Calculated properties

The Ta–vacancy complex (TaZr–VO) in m-O2Zr (charge 0, spin 1/2, on the O site with 4 Zr at a mean 2.21 Å, about C1 symmetry, nucleus: Ta with 6 O at 2.03 to 2.22 Å, part of the defect and with the most spin) was studied in DFT-HSE06 (remark: transition-metal guests' couplings missed their lab check; the orbital term is left out, and may be large; the isotropic part lacks core polarization; in a test radical the isotropic part was over 25% off the all-electron value), where its ¹⁸¹Ta anisotropic hyperfine parameter b (A∥ = a + 2b) equals -55.2 MHz.